Computed values

## amorphous SiO2 with 4.1 OH/nm², inhibitor layer of (dimethylamino)trimethylsilane (bound by SiMe3(NMe2) + H* → SiC3H9* + C2H7N), grafting density 0.7 molecules/nm², 1.45 nm² simulation cell
r²SCAN+rVV10 results
remark: one patch of a glass that a learned potential made; the slab has a lower form
covered area fraction (van der Waals spheres): 0.20
maximum gap diameter, d_max: 10.1 Å
mean top-atom height of the adsorbed molecules above the surface: 2.7 Å